First-principles data

crystal & symmetry & functional & remark & result \\
\hline
monoclinic BiCsO$_{2}$ & C2/c, No. 15 & r2SCAN+D3(BJ) & - & atomic volume 24 Å3/atom \\
orthorhombic MoTa$_{5}$ & Cmmm, No. 65 & DFT-PBEsol & - & atomic volume 17 Å3/atom \\
tetragonal IrMn$_{7}$ & I4/mmm, No. 139 & DFT-r2SCAN & doubtful & atomic volume 14 Å3/atom \\
V2TiReS8 & Pmm2 & LAK & - & net spin moment 0.1 μ_B/atom \\